DFT results

When dissociative ionization of gaseous LaO(OH) to LaO⁺ + OH + 2e⁻ by electron impact is calculated with CCSD(T)//ωB97X-D3(BJ) (remark: not checked against measurements), the reaction threshold energy from thermochemistry at 0 K is 9.89 eV.
When gaseous HfF(NH2) (name: amidofluorohafnium) is calculated with binary-encounter-Bethe (BEB) theory on Hartree-Fock orbitals with an ωB97M-V threshold (remark: not checked against measurements; Hartree-Fock's electronic state may differ from DFT's; the spin-orbit correction may lower a closed shell slightly too much), the maximum total electron-impact ionization cross section is 8.26 Å² and the electron energy at the ionization cross section maximum is 70 eV.
We ran r2SCAN+rVV10 on the etch step (*O)SiF3 + HF(g) + HF(g) → *OH + HF(g) + SiF4(g) (HF breaking the last Si-O back bond, with a second HF as the proton's relay; once the site has reacted with 2 HF) on a-SiO2, surface OH number density = 4.1 per nm² (Si site, starting bonds (Å): F 1.56, F 1.57, F 1.57, O 1.60, cell 1.45 nm²) (remark: one patch of a glass that a learned potential made; one site of one small amorphous model; the surface is metastable, as it has a lower form) and found that its zero-point correction to the activation barrier from the adsorbed state is -0.06 eV, its zero-point energy correction to the transition-state energy, relative to the separated reactants is 0.09 eV, its ZPE correction to the coadsorption energy of the two reactant molecules before reaction is 0.15 eV and its zero-point energy correction to the reaction energy, from separated reactants to separated products is 0.08 eV.
We ran RPBE on rescaled rev-vdW-DF2 geometries on substitutional W on one Al site 1.1 Å below the Al-terminated Al3Ta(110) surface (remark: the same calculation in rev-vdW-DF2 missed its lab check on pure metals) and found that its W_Al defect formation energy with chemical potentials from solid W and solid Al is 1.29 eV and its energy of segregation from the corresponding site 4.0 Å deep to this site (negative if favorable) is -0.25 eV.
When the gas-phase dissociative ionization e⁻ + Se(OH)(OMe) → Se(OH)⁺ + OCH3 + 2 e⁻ is calculated with ωB97M-V//ωB97X-D3(BJ) (remark: not checked against measurements), the reaction threshold energy from thermochemistry at 0 K is 11.49 eV.
When the gas-phase dissociative ionization e⁻ + Nb(OMe)3 → Nb(OMe)2⁺ + OCH3 + 2 e⁻ is calculated with ωB97M-V//ωB97X-D3(BJ) (remark: not checked against measurements), the reaction threshold energy from thermochemistry at 0 K is 10.74 eV.
We ran HSE06 on r2SCAN+rVV10 geometries on m-phase HfO2 (P21/c) with a silicon content of 3.12% of all cations (0 GPa, Hf31SiO64 quasirandom supercell, single configuration) (remark: not checked against measurements) and found that its energy above the polar orthorhombic phase (Pca2_1) is -68.4 meV per formula unit.
We ran r2SCAN ΔSCF on r2SCAN+rVV10 geometries on a C atom (bonded to 3 H and Si; one of 3 alike) of intact adsorbed SiHMe3 on hydroxylated monoclinic HfO2(-111) surface (2.3 terminal OH/nm², 2.3 bridging OH/nm²) (at a coverage of 0.76/nm²) (remark: its lab check passed, but had no case like this) and found that its C 1s core-level binding energy (CLBE, from the surface's pre-adsorption vacuum level, aligned to one measured peak) is 289.59 eV.